crystal  theory  result
CH2CCHC adsorbed on Ni/Si-terminated NiSi(010) (axes b < a < c)  rev-vdW-DF2  minimum adsorbate–surface C–Si distance 1.90 Å; minimum adsorbate–surface C–Ni distance 2.09 Å; length of the longest C-C bond within the adsorbed species 1.48 Å; largest C-H bond length inside the adsorbate 1.10 Å
CpH adsorbed on Si-terminated NiSi2(111)  rev-vdW-DF2  minimum adsorbate–surface C–Si distance 2.01 Å; length of the longest C-C bond within the adsorbed species 1.55 Å
CH₂C adsorbed on the (131) surface of C54-phase TiSi₂ with mixed Si/Ti termination (lattice parameters a < b < c)  rev-vdW-DF2  minimum adsorbate–surface C–Si distance 1.90 Å; minimum adsorbate–surface C–Ti distance 2.24 Å; d(C–C) in the adsorbate 1.39 Å; largest C-H bond length inside the adsorbate 1.10 Å
CH₂ adsorbed on the Si-terminated (112) surface of tetragonal MoSi₂  rev-vdW-DF2  minimum adsorbate–surface C–Si distance 1.90 Å; C–H bond length in the adsorbate 1.10 Å